First-principles data

| Formula | Symmetry | System | Functional | Remark | Result |
|---|---|---|---|---|---|
| HfZrO4 | Pc | F on O's site next to La on Hf's site, polar orthorhombic phase, Hf and Zr in alternate (001) planes, charge -1, spin 1/2, on the O site with 1 Hf and 2 Zr at a mean 2.11 Å, about C1 symmetry, nucleus: La with 7 O at 2.21 to 2.82 Å and 1 F at 2.44 Å, part of the defect, 3.83 Å from the atom with the most spin | PBEsol on HSE06 geometries | - | local spin population from Voronoi analysis 0.005 electrons |
| the reaction Ir(cyclo[CCHCHCHCH])(CO)2* → Ir(CO)2* + cyclo[CCHCHCHCH]* on Ir(100) | - | - | r2SCAN+rVV10//rev-vdW-DF2 | this method puts whole depositions too far uphill; an adsorbate's ring lies on the surface, and has nearly left its metal | ΔE_rxn (species adsorbed separately) 0.55 eV |
| α-phase Al2O3(0001) surface after hydroxylation, with an areal density of bridging OH of 15.3 nm⁻² | - | reaction O-AlMe2* + N2O → O-AlMe(OMe)* + N2 (oxidant's insertion; following O-H* + AlMe3 → O-AlMe2* + CH4; the grafted Al is bonded to one O and one OH of the surface), 1.37 nm² supercell | HSE06-D3(BJ)//r2SCAN+rVV10 | not checked against measurements | E_ads before reaction (negative = bound) -0.35 eV; net reaction energy including product desorption, from separated reactants to separated products -3.30 eV; reaction energy at the most stable site found, from separated reactants to separated products -3.56 eV; reaction energy ΔE, separated reactants → adsorbed products (before desorption) -3.50 eV; E_des (product) 0.20 eV |
| hexagonal La2O3 | P-3m1 | N on O's site next to Si on La's site, charge +3, spin 1/2, on the O site with 4 La at a mean 2.39 Å, about C1 symmetry, nucleus: O with 1 N at 1.36 Å and 4 La at 2.71 to 3.03 Å, 1.36 Å from the atom with the most spin | HSE06 hybrid DFT | - | a_iso(¹⁷O) -28.6 MHz; electron–nuclear dipolar coupling constant T for ¹⁷O (A∥ = A_iso + 2T) -49.0 MHz; nuclear quadrupole coupling constant of ¹⁷O -11.4 MHz; EFG asymmetry parameter η 0.76; local spin population from Voronoi analysis 0.279 electrons; local s-channel spin population (PAW-sphere projection) 0.005 electrons |
| Sn(NMe2)4 adsorbed on bare GaN(10-10) | - | molecular adsorbate, areal density 1.01 nm⁻² | r2SCAN+rVV10 | - | net atoms-in-molecules (Bader) charge on the adsorbate -0.02 e; ΔE_vac on adsorption -0.96 eV |
| antipolar orthorhombic (Pbca) ZrO2 with La on 6.25% of the cation sites and Nb on 6.25% of the cation sites | - | clamped to the polar phase's (001) plane at -2% biaxial strain, in its own lowest orientation, one quasi-random Zr28La2Nb2O64 cell | DFT (PBEsol) | not checked against measurements | energy relative to the polar orthorhombic Pca2_1 film -35.9 meV per formula unit |
| single adatom of Bi on a one-layer-thick WS2 sheet | - | non-reacted adsorption configuration | HSE06+D3(BJ)//r2SCAN+rVV10 | the same calculation in r2SCAN+rVV10 missed its lab check | atomic binding energy to the surface, referenced to the atom in vacuum (positive if bound) 0.52 eV |
| pristine MgO(100) | - | surface O atom (bonded to 4 Mg, and to Si of the adsorbate; 0.3 Å above the adsorbate-free surface's top heavy atom) beside intact adsorbed SiH2I2, surface concentration Γ = 0.71 nm⁻² | r2SCAN ΔSCF on r2SCAN+rVV10 geometries | its lab check passed, but had no case like this | O 1s core-level binding energy (CLBE, from the surface's pre-adsorption vacuum level, aligned to one measured peak) 535.68 eV; O 1s BE shift from the substrate signal 1.81 eV; O 1s initial-state shift vs. the substrate line 2.00 eV; final-state component of the O 1s CLS (referenced to the substrate line) -0.19 eV |
| the reaction CH3CH(CH3)NC(CH2)NCH(CH3)CH3* → CH3CH(CH3)NC(CH2)NC(CH3)CH3* + H* on Al/Cu-terminated η2-CuAl(001) (axes b < c < a) | - | - | harmonic transition-state theory on RPBE//rev-vdW-DF2 | - | log10 of the forward rate coefficient in s⁻¹ at 200 °C 1.2; log10 of the forward rate coefficient in s⁻¹ at 300 °C 3.4; log10 of the forward rate coefficient in s⁻¹ at 400 °C 4.9; log10 of the reverse reaction rate per site in s⁻¹ at unit coverages and 300 °C 7.8 |
| cluster of 5 Re atoms on freestanding single-layer MoS2 with one S vacancy per 16 top-layer S sites | - | non-reacted adsorption configuration | DFT (PBEsol) | the same calculation in r2SCAN+rVV10 missed its lab check; rests on an intact structure that is metastable against reacting with the surface; the flat form isn't level | energy of the heaped or upright form relative to the flat-lying form -2.21 eV |
| rock-salt lead monoselenide | - | bromine-for-selenium substitution, chemical potentials referenced to the elemental phases | r2SCAN+rVV10 with HSE06 band edges | not checked against measurements | formation energy with the Fermi level at midgap -0.35 eV; favored charge state for the Fermi level at the gap center 1 e |
| a-In–Ga–Zn–O with cation ratio In:Ga:Zn = 3:1:1 | - | O atom (bonded to 2 In and 2 Ga; 2.52 Å from the defect) at an O vacancy holding two H (charge 0; as two H on metals; the missing O was bonded to 1 In and 2 Ga; nearest metals Ga at 2.0 Å, Ga at 2.2 Å, In at 2.7 Å, In at 3.4 Å and In at 3.6 Å) | r2SCAN meta-GGA | such values missed their lab check; a learned potential made the glass; the sign means little, as η is near 1 | oxygen-17 quadrupolar coupling C_Q 2.65 MHz; EFG asymmetry parameter η 0.93 |
| adsorbed Ni(CO) on Si-terminated NiSi2(111) carrying 15.6 pre-adsorbed Ni per nm² | - | supercell area of 1.15 nm² | rev-vdW-DF2 | this method missed its lab check on clean surfaces | energy of formation from Ni(s), CH4(g), H2O(g) and H2(g) 1.47 eV; ΔE_ads relative to the clean surface (positive = weaker adsorption) 0.53 eV |
| a-In–Ga–Zn–O with cation ratio In:Ga:Zn = 1:3:2 | - | O atom (neighbours Ga at 1.85 Å (which has 4 O), Ga at 1.87 Å (4 O), In at 2.13 Å (5 O)), non-defective cell, melt-quench realization 7, spectrum broadened by 1 eV, photon energies calibrated using the experimental ZnO peak | LAK with a full core hole on r2SCAN geometries | such values missed their lab check; a learned potential made the glass | O K-edge NEXAFS peak position (5th of 5) 542.7 eV |
| aqueous Si–N cleavage of the Si(NH2)F2-N(SiH3)2 cluster model of SiN_x with water as the reactant and H3PO4 as the promoter | - | associative pathway, 3 additional explicit waters, etchant concentration 1 mol/L | PBE0-D3(BJ)/SMD//B3LYP-D4 | this method missed its lab check; the change with temperature is unreliable; probably overstates the barrier, as another protonated group would leave first; another of the molecules may react from a side branch more easily; ωB97M-V's Si-N barriers are far below those from measured etch rates | lg(k/s⁻¹) per bond from Eyring theory at 80 °C and c(etchant) = 1 mol/L 6.2 |
| ZrO2:Ca (Pca2₁, 6.25% cation-site substitution, 3.12% of O sites vacant for charge balance) | - | (001) film, in-plane biaxial strain +2%, a single quasi-random Zr30Ca2O62 configuration | r2SCAN meta-GGA | not checked against measurements; the polar phase is strongly distorted | ε∞ (mean) 4.89 |
| monoclinic hafnium(IV) oxide | - | niobium-for-hafnium substitution complexed with a strontium-for-hafnium substitution, charge 0, spin 1/2, about C1 symmetry, nucleus: Hf with 7 O at 2.02 to 2.46 Å, 2.03 Å from the atom with the most spin | HSE06 hybrid DFT | this charge is never the stable one; the isotropic part lacks core polarization | smallest-magnitude principal value of the ¹⁷⁷Hf hyperfine tensor -22.6 MHz; ¹⁷⁷Hf principal hyperfine coupling constant (middle by magnitude) -23.4 MHz; ¹⁷⁷Hf HFC principal value Aii (greatest in magnitude) -25.8 MHz |
| IGZO | No. 160 | arsenic-for-indium substitution, ordered host, 1×10²⁰ defects per cm³ in charge state +2, excluding free-carrier scattering | HSE06 (partly with r2SCAN force constants) + T-matrix and Boltzmann transport | the same calculation in r2SCAN missed its lab check on dopants that give free carriers; the defect's scattering is probably a little low; the real, disordered material conducts heat much less well | average defect scattering rate of 0.5 THz phonons from the force-constant difference alone 0.026 ns⁻¹; average defect scattering rate of 1 THz phonons from the force-constant difference alone 0.40 ns⁻¹; average defect scattering rate of 1.5 THz phonons from the force-constant difference alone 2.0 ns⁻¹; average defect scattering rate of 2 THz phonons from the force-constant difference alone 6.4 ns⁻¹ |
| α-cristobalite SiO2(101) slab bearing 4.9 single silanols (≡Si-OH) per square nanometer of surface | - | band of the torsion of OH bonded to Si (one mode per cell) at the reacting site after the step O-H* + Mo(NtBu)2(NMe2)2 → O-Mo(NtBu)2(NMe2)* + HNMe2, 1.6 nm² surface cell | rev-vdW-DF2 | not checked against measurements; the product may have lower forms | out-of-plane IR intensity per cell 2.5 km/mol |
| amorphous Ga-Zn oxide (Ga:Zn = 5:1) | - | Ga atom (bonded to 4 O; 3.07 Å from the defect) at interstitial H (charge +1; as a hydroxyl; nearest metals Ga at 2.3 Å, Ga at 2.4 Å, Ga at 2.7 Å, Ga at 2.9 Å and Ga at 3.1 Å) | HSE06 on r2SCAN geometries | such values missed their lab check; a learned potential made the glass | C_Q (e²qQ/h) of ⁷¹Ga 26.4 MHz |
| SiH(NMe2)3 adsorbed on bare bixbyite In2O3(111) | - | coverage 0.56 per nm², intact | rev-vdW-DF2//r2SCAN+rVV10 | not checked against measurements; at best metastable, as a reacted form is lower in r2SCAN+rVV10 | ΔE_ads (negative means binding) -1.33 eV |
| 4H-carborundum | - | carbon on the silicon site complexed with a phosphorus-for-silicon substitution, kk configuration on Si sites, total magnetic moment 1 μ_B for q = 0 and 0 μ_B for q = -1 | DD-r2SCAN | one charge is never the lowest (negative U); such values missed their lab check | reorganisation energy λ for q = 0, starting at the q = -1 equilibrium geometry 0.90 eV; Huang–Rhys factor on the q = 0 potential energy surface, starting from the q = -1 structure 14; effective phonon energy ħΩ in charge state 0, along the 0/-1 configuration coordinate 61 meV; reorganisation energy λ for q = -1, starting at the q = 0 equilibrium geometry 0.58 eV; Huang–Rhys factor on the q = -1 potential energy surface, starting from the q = 0 structure 8.8; effective phonon energy ħΩ in charge state -1, along the 0/-1 configuration coordinate 61 meV |
| gaseous SnCl3(SMe) | - | name: trichloro(methanethiolato)tin | binary-encounter-Bethe (BEB) theory on G0W0 levels//ωB97X-D3(BJ) | this method missed its lab check | maximum total electron-impact ionization cross section 20.3 Å² |
| splitting of HCOOH* into HCO* and OH* on the (321) face of molybdenum with preadsorbed bromine at 6.3 × 10¹⁴ cm⁻² | - | supercell area of 1.11 nm² | rev-vdW-DF2 | - | C–O distance in the transition state, breaking bond 1.69 Å; imaginary frequency of the transition state (magnitude, rigid slab) 251 1/cm; net charge on the adsorbate at the saddle point (Bader partitioning) -1.11 e; zero-point energy contribution to the forward activation barrier -0.02 eV |
| pristine ruthenium (0001) substrate | - | surface Ru atom (bonded to H and 9 Ru, and to C and B of the adsorbate; 0.1 Å above the adsorbate-free surface's top heavy atom; one of 3 alike) beside intact adsorbed BMe3, surface concentration Γ = 0.99 nm⁻² | RPBE ΔSCF on r2SCAN+rVV10 geometries | its lab check passed, but had no case like this | Ru 3d5/2 core-level binding energy relative to EF (calibrated against one experimental peak) 279.81 eV; Ru 3d5/2 BE shift from the substrate signal -0.19 eV |
| gas-phase conversion of Si(CH3)4 to SiI(CH3)3 via protonolysis by HI with release of CH4 | - | - | ωB97X-D3(BJ) | - | change in entropy from reactants to products at 298 K and 1 bar 5.9 J/(mol K); ΔZPE of reaction 10.3 kJ mol⁻¹ |
| surface obtained by adding 6.8 HF units per nm² to clean Si(100) with p(2×2) dimer buckling | - | recoil ejection of H from the surface, PKA: H with 1 H–Si bond to the surface, depth from topmost atom: 1.88 Å, E_PKA = 3.729 eV, direction: outward normal, cell: 1.18 nm², temperature: 0 K, one trajectory | r2SCAN molecular dynamics | - | net potential-energy increase ΔEp after 42.91 fs 3.55 eV; net potential-energy increase ΔEp after 53.41 fs 3.54 eV; net potential-energy increase ΔEp after 62.41 fs 3.54 eV |
| interstitial H in amorphous In-W-Zn oxide (In:W:Zn = 3:1:2) | - | 155-atom sample no. 3 | DD-PBE0 | a learned potential made the glass; not checked against measurements | position of the (+1/-1) defect level below the bottom of the conduction band (energetically most favourable site for each charge, hydride centres only at -1) -0.17 eV; EC − ε(+1/-1) with each charge state at its lowest-energy site 0.21 eV |
| hafnium diboride | No. 191 | aluminum-for-boron substitution | PBEsol on r2SCAN geometries | not checked against measurements; may not be converged with the cell's size | solution energy of Al relative to bulk Al and bulk B 3.96 eV |
| polar orthorhombic (Pca21) ZrO2 with Be on 3.12% of the cation sites and compensating vacancies on 1.56% of the O sites | - | (001) film at 0% biaxial strain, one quasi-random Zr31BeO63 cell, uniform polarization reversal with the polar and spacer layers swapping roles | r2SCAN+rVV10 | not checked against measurements | ferroelectric switching energy barrier 26.5 meV per formula unit; total energy change on polarization reversal with the dopant configuration frozen -3.9 meV per formula unit; switched charge density along c divided by two (Ps) 46.3 μC/cm2 |
| the aqueous cleavage of the Si-F bond of Si(OH)3-F by acid hydrolysis with H3O⁺ | - | 4 further explicit waters, etchant at 1 mol/L, associative path | ωB97M-V/SMD//B3LYP-D4 | this method missed its lab check; probably too high, as the hydronium must stay beside the bond | in vacuo electronic energy contribution to the free energy of activation at 25 °C 38.1 kJ mol⁻¹; continuum solvation contribution to the Gibbs energy of activation at 25 °C -14.4 kJ mol⁻¹; zero-point correction to the Gibbs free energy barrier at 25 °C 9.0 kJ mol⁻¹; thermal enthalpy term in the activation free energy at 25 °C -6.3 kJ mol⁻¹; −TΔS‡ at 25 °C 63.7 kJ mol⁻¹ |
| amorphous In-Ga-O with In:Ga = 3:1 | - | In atom (bonded to 5 O; to 6 O without the defect; 2.47 Å from the defect) at an O vacancy holding one H (charge +1; as H on metal; the missing O was bonded to 3 In and 1 Ga; nearest metals In at 2.1 Å, Ga at 2.2 Å, In at 2.2 Å, In at 2.5 Å and In at 3.4 Å) | HSE06 on r2SCAN geometries | such values missed their lab check, which had only other elements; a learned potential made the glass | C_Q(¹¹⁵In) -258 MHz |